Calculated properties

Q: What does HSE06 on r²SCAN geometries give for S substituting for C at the C core of a 90° Shockley partial in silicon carbide (SiC) [F-43m, #216] (Burgers vector 1/6⟨112⟩, line along ⟨110⟩, glide plane (111), core structure: glide set, with the double-period reconstruction, one defect per 12.3 Å of line) (remark: the same calculation in r2SCAN missed its lab check in Si)?
A: The Eb to the dislocation (q = +2, Eb > 0 attractive) is 0.91 eV.